DFT results

tetragonal STO, W on the Ti site, charge +1, spin 1/2, about C1 symmetry, nucleus: Ti with 6 O at 1.88 to 2.03 Å, 3.95 Å from the atom with the most spin by r2SCAN on HSE06 geometries (remark: hardly checked against measurements for such a metal; some of the distortion may be the host's own; the orbital term is left out, and may be large; in a test radical the isotropic part was over 25% off the all-electron value) -> axial ⁴⁷Ti hyperfine coupling b (A∥ = a + 2b) 1.21 MHz
m-hafnia, Ti-Sn pair (Ti_Hf–Sn_Hf), charge +1, spin 1/2, about C1 symmetry, nucleus: Ti with 7 O at 1.89 to 2.24 Å, part of the defect, 2.06 Å from the atom with the most spin by DD-PBE0 on HSE06 geometries (remark: transition-metal guests' couplings missed their lab check; the orbital term is left out, and may be large) -> axial ⁴⁷Ti hyperfine coupling b (A∥ = a + 2b) -0.27 MHz